r2SCAN+rVV10 shifted to the HSE06 gap run on monoclinic PbAl2I2Br6 (space group No. 12) finished: refractive index at long wavelengths = 1.93, electronic permittivity = 3.71, refractive index at 589 nm = 1.99, birefringence at long wavelengths = 0.131, birefringence at 589 nm = 0.155, Abbe number = 21
DFT-r2SCAN run on Sr3Al2NbO9 (space group P-3m1) finished: log moment slope with log volume = 0.30, hydrostatic bulk modulus = 177 GPa
r2SCAN+U run on monoclinic sodium copper manganese oxide Na2CuMnO4 (space group No. 10) finished: electron density of states mass = 6.9 m_e, effective density of conduction states at 300 K = 4.6e+20 per cm³, distance to the next conduction band of its spin = 0.00 eV, hole mass = 3.7 m_e, hole density of states mass = 5.6 m_e, effective density of valence states at 300 K = 3.3e+20 per cm³
DFT-r2SCAN run on tetragonal barium cobalt iridium germanide BaCoIrGe2 (space group No. 119) finished: electrons per atom (filled shells, Ge 4s) = 1.6, band centre from the Fermi level (filled shells, Ge 4s) = -8.98 eV, electrons per atom (filled shells, Ge 4p) = 3.1, band centre from the Fermi level (filled shells, Ge 4p) = -3.30 eV